DFT results

Compound & Space group & System & Method & Remark & Result \\
\hline
GaAgMg2Ba & I4mm & (100) facet, 9.3 Å slab & r2SCAN meta-GGA & - & surface energy σ 0.75 J/m2 \\
RhNaF6 & Fm-3m & (001) facet, 12.5 Å slab & DFT-LDA & doubtful: it includes the strain energy of another functional's geometry & surface energy σ 0.25 J/m2 \\
Ba3Ru2O8 & R-3m & - & CHGNet 0.3.0 (machine-learned potential) & - & bulk modulus B 50 GPa \\
Chevrel-phase BiMo6Se8 & - & point defect Ti_Mo, 1-in-12 replacement & GGA-PBEsol & - & substitution energy E_sub -0.77 eV \\
MgSbSe3 & R-3 & - & r2SCAN+rVV10 & - & lowest photon energy hν with α ≥ 10 μm⁻¹ 1.829 eV; reflectivity R(λ = 589 nm) 35.02 %; refractive index at 589 nm 3.600; imaginary refractive index (589 nm) 1.001; refractive index at 193 nm 2.074; imaginary refractive index (193 nm) 1.994 \\
Pd4WMo & Pmmn & - & EAM (force field) & - & average volume per atom 16.0 Å^3/atom \\
AsSe2 & - & sheet & r2SCAN meta-GGA & - & E_vac − E_VBM 5.19 eV \\
Ni4Pt5Co4 & I4/m & - & PET-OMat-S (machine-learned potential) & - & average volume per atom 12.9 Å^3/atom \\
BiMg5 & R32 & (10-10) facet, 6.4 Å slab & HSE03 & doubtful & mean density of states in a window of roughly ±0.2 eV centred on EF 0.327 states/eV per atom \\
ZnBeS2 & Pmn21 & - & PBEsol+D3 & - & computed band gap 2.63 eV \\
B2 CoAl & Pm-3m & Cd substituting for Co, 1 in 16 & DFT-LDA & - & mean density of states in a window of roughly ±0.4 eV centred on EF 0.565 states/eV per atom; total spin magnetic moment of the cell 0.006 μ_B; max. atomic spin moment ms 0.001 μ_B \\
RhIn2 & I4/mcm & (101) surface, 6.4 Å film & GGA-PBEsol & - & work function Φ 4.45 eV \\
PdTeSe & P21/m & (010) facet, 7.8 Å slab & GGA-PBEsol & - & mean density of states in a window of roughly ±0.2 eV centred on EF 0.555 states/eV per atom \\
AlCuNi2 & I-4m2 & (100) facet, 7.1 Å slab & optB88-vdW & - & computed band gap 0.00 eV \\
WPtVMoSe8 & P2 & - & PBEsol+SOC & doubtful: it includes the strain energy of another functional's geometry & ΔH_mix relative to MoVPt2Se8 (P2) and MoVW2Se8 (P2) 21.49 meV per atom \\
Al2PAs & R-3m & - & GGA-PBEsol & - & bulk modulus B 98 GPa \\
CuAu5 & P-62m & point defect V_Au× (next to 10 Au and 2 Cu), 36-atom host supercell & r2SCAN meta-GGA & - & mean outward relaxation of the nearest neighbours around the defect -0.059 Å; maximum host-atom displacement 0.158 Å \\
zinc-blende BN & - & point defect Pt_B, 1-in-27 replacement & mBJ & doubtful: differences from other cells or methods may come from unequal k-meshes, smearings or other settings & max. atomic spin moment ms 1.312 μ_B \\
Zn2MgO3 & Cc & (010) facet, 14.5 Å slab & GGA-PBEsol & - & E_vac − E_VBM 5.62 eV \\
PdMgCa & Pnma & (100) facet, 14.5 Å slab & vdW-DF3-opt1 & - & mean density of states in a window of roughly ±0.2 eV centred on EF 0.407 states/eV per atom \\
Pt4Co2Mn3Fe & Amm2 & - & PET-OMat-S (machine-learned potential) & not the ground state & polycrystalline shear modulus in the Voigt-Reuss-Hill approximation 30.34 GPa; Young's modulus E in the Hill approximation 85.44 GPa; largest normal-mode wavenumber at the simulation cell's Brillouin-zone center 270.2 1/cm; ΔH_mix relative to FeCo5Pt4 (Amm2) and FeMn5Pt4 (Amm2) -23.44 meV per atom; νH 0.408; speed of sound (longitudinal, polycrystalline) 3.830 km s⁻¹ \\
In2NiCa & Cmcm & (001) facet, 15.0 Å slab & vdW-DF3-opt2 & doubtful: it includes the strain energy of another functional's geometry & surface energy σ 1.19 J/m2 \\
Zn2Sr3Ba & P4mm & (110) facet, 11.1 Å slab & r2SCAN+SOC & doubtful: it includes the strain energy of another functional's geometry & surface energy σ 0.47 J/m2 \\
SnCuSb & P3m1 & - & GGA-PBEsol & - & average volume per atom 22.4 Å^3/atom \\
Ca2Al2O5 & Ima2 & Cu substituting for Ca, 1 in 8 & DFT-LDA & doubtful: it includes the strain energy of another functional's geometry & substitution energy E_sub 6.38 eV \\
Ni2SeS3 & - & 2D slab & HSE06 hybrid DFT & - & computed maximum gap around the Fermi energy 0.808 eV; computed occupied-unoccupied gap 0.808 eV \\
Ga7Fe5Sc & Imm2 & - & r2SCAN meta-GGA & - & mean density of states in a window of roughly ±0.4 eV centred on EF 0.427 states/eV per atom; spin polarisation near the Fermi level -17.51 %; max. atomic spin moment ms 2.707 μ_B \\
CrMo2W & P4/mmm & point defect Nb_Mo, 1-in-16 replacement & MACE-MPA-0 (machine-learned potential) & - & substitution energy E_sub -0.29 eV \\
Ga4AgAu3Sr2 & P-4m2 & point defect V_Au× (5-fold site), supercell size: 30 atoms, reference: pure elements & TM & doubtful: it includes the strain energy of another functional's geometry & E_f 1.59 eV \\
ZnPd6Ta & P4/mmm & - & r2SCAN+SOC & - & mean density of states in a window of roughly ±0.4 eV centred on EF 0.452 states/eV per atom \\
In2PSb & Cm & - & r2SCAN meta-GGA & - & E_form -0.27 eV per atom \\
LuAuAl & P31m & Ga substituting for Al, 1 in 9 & r2SCAN meta-GGA & - & unit-cell edge length a 7.135 Å; c-axis length 4.038 Å; mean dopant-site bond length (CN = 12) 3.027 Å; volume change per atom -0.086 % \\